a-SiO2 with OH coverage of 4.1 nm⁻², N atom (bonded to 2 C and Zr; one of 3 alike) of intact adsorbed Zr(NMe2)4, adsorbed at a surface density of 0.69 × 10¹⁴ per cm²; r²SCAN ΔSCF on r²SCAN+rVV10 geometries (remark: not checked against measurements; one small patch, and a learned potential made the glass; the surface is metastable, as it has a lower form; at best metastable, as a reacted form is lower); core-level N 1s binding-energy shift (relative to N bonded to 2 C and Zr in gaseous Zr(NMe2)4): -0.05 eV; initial-state part of the N 1s shift (relative to N bonded to 2 C and Zr in gaseous Zr(NMe2)4): 0.57 eV; final-state (screening) part of the N 1s shift (relative to N bonded to 2 C and Zr in gaseous Zr(NMe2)4): -0.62 eV